Calculated properties

Compound, Symmetry, System, Method, Remark, Result, measured
Sc2GeSe, Pmmm, -, SevenNet-l3i5 (machine-learned potential), -, atomic volume 21.0 Å³/atom, -
Sn₂Cr₃Se₈, No. 12, -, WC, -, net spin moment 0.62 Bohr magnetons per atom, -
Cs2IrCl2Br4, I4/mmm, -, SevenNet-0 (machine-learned potential), without LO-TO splitting, highest-frequency Γ mode without LO–TO splitting 290 1/cm, -
VRu₃, No. 194, [0001]–[112̄0] shear strain: +1.8%, MS1, -, density of states within about 0.2 eV of the Fermi energy 1.346 states/eV per atom, -
α-selenium(IV) oxide, -, pressure: 4.5 GPa, mBEEF, -, optical transition energy (median) 7.259 eV, -
HgZn₃Te₄, No. 121, -, PBEsol, -, atomic volume 29.4 Å³/atom, -
Mg₄Rh₂PtAu, No. 166, +1% (0001) biaxial strain, PET-OMAD-S (machine-learned potential), -, atomic volume 15.4 Å³/atom, -
Ca₂AgAuAs₂, No. 187, -, PBEsol, -, atomic volume 21.7 Å³/atom, -
Ti₇AlN₂, No. 225, -, PBEsol, -, VRH Poisson's ratio 0.295; longitudinal wave speed c_L in a polycrystal 7.798 km s⁻¹; polycrystalline transverse sound velocity 4.205 km s⁻¹; θ_D from the mean sound velocity 581.8 K, -
BaRhIrSi₂, No. 119, -, LDA, -, computed E_g 0.00 eV, -
carbon disulphide (CS₂), No. 136, -, r2SCAN+D3(BJ), doubtful, harmonic average of the effective mass of holes over crystal directions 0.984 m0, -
Au₂CdGeSe₂Te₂, No. 42, -, SevenNet-0 (machine-learned potential), -, enthalpy of formation -0.24 eV atom⁻¹, -
Pt₃Pd₄, No. 146, -, r2SCAN+rVV10, -, atomic volume 14.8 Å³/atom, -
Zn₄SSe₃, No. 38, -, r²SCAN, -, computed smallest valence-to-conduction band gap at the same k-point 1.943 eV, -
Li₄UO₅, No. 87, +0.75% (001) biaxial strain, HSE06, -, lowest zone-center optical phonon frequency (negative if imaginary) 138.6 1/cm, -
Fe₃PdNi₁₂, No. 123, [001]–[110] shear strain: +4.5%, r²SCAN, -, net spin moment 1.10 Bohr magnetons per atom, -
anatase-type stannic oxide, No. 141, -, SG4, -, isotropic shear modulus μ (Hill approximation) 50.08 GPa; VRH Young's modulus 135.3 GPa; energy relative to the Pbca phase 14.66 meV per atom; VRH Poisson's ratio 0.350; longitudinal wave speed c_L in a polycrystal 5.995 km s⁻¹, "SnO2 (P42/mnm): shear modulus 101.7 GPa, Young's modulus 263 GPa (298 K), Poisson's ratio 0.29 (298 K); SnO2 (rutile, P42/mnm): longitudinal speed of sound 7.062 km/s (298 K, Hill average from single-crystal constants, ultrasonic pulse)"
Rb₂SiSb₂, No. 72, -, DD-r2SCANH, -, computed smallest valence-to-conduction band gap at the same k-point 1.766 eV, -
AsS, Cmc21, -, HSE06+D3(BJ), doubtful: it includes the strain energy of another functional's geometry, enthalpy of formation 0.12 eV atom⁻¹, "AsS (β, realgar): formation enthalpy -31 kJ/mol (298.15 K)"
TaRh₆Al₅, No. 65, -, r²SCAN, -, atomic volume 13.8 Å³/atom, -
tetragonal perovskite potassium niobium oxide, -, +1% (110) biaxial strain, PBEsol, doubtful, harmonic average of the effective mass of holes over crystal directions 1.484 m0, -
Mo₄Fe, No. 87, -, TM, -, density of states within about 0.2 eV of the Fermi energy 0.759 states/eV per atom; degree of spin polarisation around E_F 17.10 %; largest local spin magnetic moment μ_spin 2.311 μB, -
PbZn₄SSe₄, No. 160, -, r²SCAN, -, enthalpy of formation -0.54 eV atom⁻¹, -
fluorite-type platinum dialuminide, No. 225, -, HSE06, -, computed E_g 0.00 eV, "band gap 0 eV (a metal, no gap)"